C28H30MnN4O8 [P-1, no. 2] was studied in r2SCAN+rVV10, where its first-neighbor distance r(H–O) equals 0.97 Å, its first-neighbor distance r(N–H) equals 1.02 Å, its first-neighbor distance r(H–C) equals 1.08 Å, its first-neighbor distance r(C–O) equals 1.25 Å, its first-neighbor distance r(N–C) equals 1.33 Å and its C–C nearest-neighbor distance equals 1.39 Å.
La3Ni7Ga4 [C2/m, no. 12] was studied in r²SCAN, where its first-neighbor distance r(Ni–Ga) equals 2.43 Å, its Ni–Ni nearest-neighbor distance equals 2.45 Å and its first-neighbor distance r(La–Ni) equals 2.84 Å.